Calculations on PbGe2SSe2 in Imm2 with LAK yield a photon energy at which the absorption coefficient reaches 10 μm⁻¹ of 1.796 eV, a reflectance (589 nm) of 43.74 %, a real refractive index (589 nm) of 4.270, a 589 nm extinction coefficient of 1.609, a real refractive index (193 nm) of 1.141 and a 193 nm extinction coefficient of 2.266. With PBEsol, we obtain for Li2CuSbS4 in Pc a photon energy at which the absorption coefficient reaches 10 μm⁻¹ of 1.486 eV, a reflectance (589 nm) of 18.42 %, a real refractive index (589 nm) of 2.276, a 589 nm extinction coefficient of 0.655, a real refractive index (193 nm) of 1.980 and a 193 nm extinction coefficient of 1.787. Calculations on Rb2InBiCl6 in Fm-3m with PBEsol yield a photon energy at which the absorption coefficient reaches 10 μm⁻¹ of 1.673 eV, a reflectance (589 nm) of 27.40 %, a real refractive index (589 nm) of 2.619, a 589 nm extinction coefficient of 1.154, a real refractive index (193 nm) of 1.456 and a 193 nm extinction coefficient of 0.581. Calculations on InGaB2As4 in Cm (at 5 GPa) with r²SCAN yield a photon energy at which the absorption coefficient reaches 10 μm⁻¹ of 2.416 eV, a reflectance (589 nm) of 35.22 %, a real refractive index (589 nm) of 3.907, a 589 nm extinction coefficient of 0.211, a real refractive index (193 nm) of 1.699 and a 193 nm extinction coefficient of 2.973. Calculations on MgTiSi2O7 in C2 with sX-LDA yield a photon energy at which the absorption coefficient reaches 10 μm⁻¹ of 5.282 eV, a reflectance (589 nm) of 8.575 %, a real refractive index (589 nm) of 1.828, a 589 nm extinction coefficient of 0.000, a real refractive index (193 nm) of 1.863 and a 193 nm extinction coefficient of 0.660. Calculations on Ca4HfPtO8 in P2/m (-1.5% biaxial strain in the (010) plane) with HSE06 yield a photon energy at which the absorption coefficient reaches 10 μm⁻¹ of 4.837 eV, a reflectance (589 nm) of 11.94 %, a real refractive index (589 nm) of 2.056, a 589 nm extinction coefficient of 0.000, a real refractive index (193 nm) of 2.192 and a 193 nm extinction coefficient of 0.833. With GW (G₀W₀@HSE06), we obtain for Xe in Im-3m (at 1 GPa) a photon energy at which the absorption coefficient reaches 10 μm⁻¹ of 10.04 eV, a reflectance (589 nm) of 4.476 %, a real refractive index (589 nm) of 1.537, a 589 nm extinction coefficient of 0.000, a real refractive index (193 nm) of 1.656 and a 193 nm extinction coefficient of 0.000. Experimentally, Xe (solid, Fm-3m) at ambient pressure has a refractive index of 1.485 (at 589 nm, 80 K). Calculations on Mg8Si3GeO16 in Pm with HSE06 yield a photon energy at which the absorption coefficient reaches 10 μm⁻¹ of 7.181 eV, a reflectance (589 nm) of 5.489 %, a real refractive index (589 nm) of 1.612, a 589 nm extinction coefficient of 0.000, a real refractive index (193 nm) of 1.809 and a 193 nm extinction coefficient of 0.002. With r2SCANh, we obtain for CN6O in Pnma (at 2 GPa) a photon energy at which the absorption coefficient reaches 10 μm⁻¹ of 4.635 eV, a reflectance (589 nm) of 10.88 %, a real refractive index (589 nm) of 1.984, a 589 nm extinction coefficient of 0.000, a real refractive index (193 nm) of 1.577 and a 193 nm extinction coefficient of 0.304. Calculations on MgSnS2 in P4/nmm with r²SCAN (remark: doubtful) yield a photon energy at which the absorption coefficient reaches 10 μm⁻¹ of 1.876 eV and a 589 nm extinction coefficient of 0.982. With r²SCAN, we obtain for B6NP5 in Pmm2 (+3% biaxial strain in the (001) plane) a photon energy at which the absorption coefficient reaches 10 μm⁻¹ of 3.678 eV, a reflectance (589 nm) of 26.67 %, a real refractive index (589 nm) of 3.135, a 589 nm extinction coefficient of 0.057, a real refractive index (193 nm) of 3.697 and a 193 nm extinction coefficient of 3.146. With r²SCAN, we obtain for SnGeSe4 in P-42c a photon energy at which the absorption coefficient reaches 10 μm⁻¹ of 2.360 eV, a reflectance (589 nm) of 26.23 %, a real refractive index (589 nm) of 3.060, a 589 nm extinction coefficient of 0.331, a real refractive index (193 nm) of 1.760 and a 193 nm extinction coefficient of 1.976. Calculations on tetragonal InTe (+2.4% uniaxial strain along [001]) with BEEF-vdW yield a photon energy at which the absorption coefficient reaches 10 μm⁻¹ of 1.585 eV, a reflectance (589 nm) of 47.38 %, a real refractive index (589 nm) of 4.755, a 589 nm extinction coefficient of 1.740, a real refractive index (193 nm) of 0.837 and a 193 nm extinction coefficient of 1.924. Calculations on MgZnSi2O6 in P3m1 (on the lattice of CdZnSi2O6) with HSE06 yield a photon energy at which the absorption coefficient reaches 10 μm⁻¹ of 4.428 eV, a reflectance (589 nm) of 10.00 %, a real refractive index (589 nm) of 1.925, a 589 nm extinction coefficient of 0.000, a real refractive index (193 nm) of 1.887 and a 193 nm extinction coefficient of 0.368. With PBEsol, we obtain for Cs2AgSbF6 in Fm-3m (on the lattice of Cs2KSbF6) a photon energy at which the absorption coefficient reaches 10 μm⁻¹ of 2.792 eV, a reflectance (589 nm) of 10.71 %, a real refractive index (589 nm) of 1.973, a 589 nm extinction coefficient of 0.000, a real refractive index (193 nm) of 1.620 and a 193 nm extinction coefficient of 0.215. Calculations on Cu2C2N2SeS in P3m1 with r2SCAN50 yield a photon energy at which the absorption coefficient reaches 10 μm⁻¹ of 6.607 eV, a reflectance (589 nm) of 9.623 %, a real refractive index (589 nm) of 1.899, a 589 nm extinction coefficient of 0.000, a real refractive index (193 nm) of 2.589 and a 193 nm extinction coefficient of 0.060.